Simulation summary

compound & symmetry & functional & remark & formation energy [eV per atom] \\
\hline
Hg₂O₅PbZn₂ & C2/m, No. 12 & DFT-PBEsol & doubtful: it includes the strain energy of another functional's geometry & -0.73 \\
CdSe₄Zn₃ & Pm, No. 6 & rSCAN & doubtful: it includes the strain energy of another functional's geometry & -0.81 \\